Within PBEsol, a (100)-oriented film of IrLa$_{3}$ (~11 Å thick, outermost La replaced by Ce) is found to have an average nearest-neighbor distance of 2.781 Å, a thickness between the outermost atoms of 9.818 Å and a first-neighbor distance from a substitutional site to the film's host atoms of 2.527 Å.

AlTiRh$_{3}$Ir$_{3}$ in Fmmm was studied in PBEsol, where its atomic volume equals 13.8 Å^3/atom.

Within HISS, the (100) surface of Mg2ZnN2 in I4/mmm (4.7 Å film) (remark: doubtful: it includes the strain energy of another functional's geometry) is found to have an E$_{surf}$ of 2.02 J m-2.

In on the Ga site in Ga$_{2}$Rh$_{3}$V in P4/mmm (1 out of 8) was studied in MACE-MPA-0 (machine-learned potential), where its substitutional energy equals 0.98 eV.

Sn$_{4}$AgRh$_{2}$ in R$\bar{3}$m was studied in TM, where its electronic density of states near the Fermi level (within about 0.2 eV) equals 0.421 states/eV per atom.

Within PBEsol, the (100) face of CuCoTi$_{6}$ in I4/mmm (d$_{slab}$ = 4.2 Å) is found to have a work function φ of 4.08 eV.

Sn on the vanadium site in VTa$_{5}$CN$_{5}$ in P3m1 (1 out of 4) was studied in TM, where its electronic density of states near the Fermi level (within about 0.4 eV) equals 0.343 states/eV per atom.

The (001) surface of TlIO4 in I41/a (12.6 Å film) was studied in PBEsol, where its computed band gap equals 1.79 eV.

Within PBEsol, the (001) face of Nb$_{2}$Ta$_{2}$Ti$_{2}$C$_{3}$ in C2/m (d$_{slab}$ = 14.5 Å) is found to have an electronic density of states near the Fermi level (within about 0.2 eV) of 0.678 states/eV per atom.

Within PBEsol, a neutral Ir-on-Sc antisite in CrIrSc$_{2}$O$_{8}$ in Cmmm (24-atom simulation cell) is found to have an electronic density of states near the Fermi level (within about 0.4 eV) of 0.483 states/eV per atom, an electron spin polarization in an energy window around E$_{F}$ of 20.89 %, a total spin magnetic moment of the cell of 2.437 μ_B and a largest local magnetic moment (spin contribution) of 1.522 μ_B.

Within PBEsol+D3(BJ), a neutral vacancy on the Al sublattice (site 2 of 4) in ordered Ga$_{0.5}$Al$_{0.5}$Te$_{0.25}$Se$_{0.75}$ in P3m1 (relative to the pure elements, supercell of 48 atoms) (remark: doubtful: it includes the strain energy of another functional's geometry) is found to have a ΔE$_{f}$ of 2.93 eV.

Ba3Rh3CuIr2Sn6 in F222 was studied in PET-MAD-S 1.6 (machine-learned potential), where its Hill-averaged shear modulus G$_{H}$ equals 21.39 GPa, its modulus of elasticity (Hill average) equals 57.58 GPa, its ω$_{max}$(Γ) of the simulation cell equals 207.0 cm^-1, its ΔH$_{mix}$ relative to BaRhIrSn$_{2}$ (I$\bar{4}$m2) and BaRhCuSn$_{2}$ (I$\bar{4}$m2) equals -2.069 meV per atom, its Poisson's ratio (Voigt–Reuss–Hill average) equals 0.346 and its longitudinal sound speed in the polycrystalline material equals 3.250 km s⁻¹.

A neutral Ca-on-Pt antisite (13-fold site) in Ba2CaPt7B2 in C2/m (36-atom cell) was studied in HSE06, where its electronic density of states near the Fermi level (within about 0.4 eV) equals 0.233 states/eV per atom.

Within PBEsol, the (0001) face of fcc Au (d$_{slab}$ = 9.8 Å) is found to have an electronic density of states near the Fermi level (within about 0.2 eV) of 0.306 states/eV per atom.

Within PBEsol, RuMo$_{5}$Nb$_{6}$ in Immm is found to have a bulk modulus of 237 GPa.

The (100) face of AgSr$_{2}$ in Pnma (d$_{slab}$ = 8.8 Å) was studied in vdW-DF3-opt1, where its electronic density of states near the Fermi level (within about 0.2 eV) equals 0.787 states/eV per atom.

Within r2SCAN, a (11-20) film of PtAu3 (about 7 Å thick ({110} on the underlying cubic axes), with Ni for the outermost Au) is found to have a magnetic moment per atom of 0.34 Bohr magnetons per atom.

Ga2GeS in I-42d was studied in PBEsol, where its Hill-averaged shear modulus G$_{H}$ equals 33.64 GPa, its modulus of elasticity (Hill average) equals 85.91 GPa, its elastic stiffness coefficient c$_{11}$ equals 92.17 GPa, its elastic stiffness coefficient c$_{12}$ equals 52.37 GPa, its elastic stiffness coefficient c$_{13}$ equals 47.78 GPa and its elastic stiffness coefficient c$_{33}$ equals 97.03 GPa.

Within PBEsol, O on the Br site in hexagonal LaBr$_{3}$ (8.33% O substitution) is found to have a total spin magnetic moment of the cell of 1 μ_B and a largest local magnetic moment (spin contribution) of 0.429 μ_B.

A neutral Ge-on-Zr antisite (4-fold site) in Zr$_{3}$GeO$_{8}$ in I$\bar{4}$2m (24-atom simulation cell) was studied in r2SCAN, where its average outward displacement of the defect's nearest neighbors equals -0.242 Å and its maximum change in position of a host atom equals 0.312 Å.

The (010) face of Pb$_{3}$SSe$_{2}$ in C2/c (d$_{slab}$ = 19.2 Å) was studied in HSE06 (remark: doubtful: it includes the strain energy of another functional's geometry), where its E$_{surf}$ equals 0.37 J m-2.

Vanadium on the W site (site 1 of 5) in MoW$_{5}$Ta in Fmm2 (20% V substitution) was studied in r2SCAN, where its unit-cell edge length a equals 3.155 Å, its unit-cell edge length b equals 4.507 Å, its length of lattice vector c equals 31.00 Å, its ⟨d$_{NN}$⟩ (dopant site, 8-fold coordination) equals 2.688 Å and its change in average atomic volume equals -2.261 %.

BaTeO$_{4}$ in P2$_{1}$/c was studied in GW (G₀W₀@r2SCAN), where its computed widest gap in the density of states around E$_{F}$ equals 5.062 eV and its computed E$_{gap}$ (HOMO-LUMO) equals 5.062 eV.

Within r2SCAN, an isolated sheet of MoTaS$_{3}$Se in Pmc2$_{1}$ (2L) is found to have an electronic density of states near the Fermi level (within about 0.2 eV) of 0.382 states/eV per atom.